First-principles data

| Formula | Space group | Functional | E_mix (ref. Bi6Te5Se and Sb6Te5Se, both P3m1) [meV per atom] |
|---|---|---|---|
| BiSb5Te5Se | #156 | PBE+D3(BJ) | 14.25 |